Computed values

Calculations on an In atom (bonded to 5 O; 2.54 Å from the defect) at interstitial H (charge -1; as a hydroxyl; nearest metals Ga at 2.4 Å, Zn at 2.5 Å, In at 2.5 Å, Zn at 3.0 Å and In at 3.0 Å) in reduced-density amorphous InGaZnO4 (ρ = 4.75 g cm⁻³) with r2SCAN meta-GGA (remark: such values missed their lab check, which had only other elements; a learned potential made the glass; it may ionize in a larger cell; metals trap two of the electrons, and in HSE06 such forms are almost never as stable as charge +1) yield a quadrupole coupling C_Q of ¹¹⁵In of 123 MHz and a field-gradient asymmetry η of 0.67. Calculations on platinum at the silicon position in α-quartz silica in P3_221, trigonal (total magnetization (μB): 1 for q = -1, 0 for q = -2, metastable minimum for q = -2) with DD-r2SCAN (remark: such values missed their lab check) yield an emission width at 0 K (electron capture at charge -1) of 0.60 eV and an emission width at 0 K (hole capture at charge -2) of 0.58 eV.